Computed values

Formula  Space group  Theory  Result
Ti3HfN4  #221  r2SCAN meta-GGA  volume 10 Å³ per atom
Zn3Ag8Ba3  #71  r2SCAN meta-GGA  states at the Fermi level 0.38 per eV per atom
RbGeVSe3  #11  r2SCAN+rVV10  electrons per atom (filled shells, Rb 4p) 6.0; band centre from the valence band top (filled shells, Rb 4p) -12.05 eV; electrons per atom (filled shells, Ge 4s) 1.6; band centre from the valence band top (filled shells, Ge 4s) -7.99 eV; electrons per atom (filled shells, Ge 4p) 2.3; electrons per atom (filled shells, V 3d) 3.7
C6H22Cl7N4Rh  C2/c  r2SCAN + spin-orbit coupling  valence spin splitting 0.00 meV; valence spin splitting coefficient α 0.00 eV Å; conduction spin splitting 0.00 meV; conduction spin splitting coefficient α 0.00 eV Å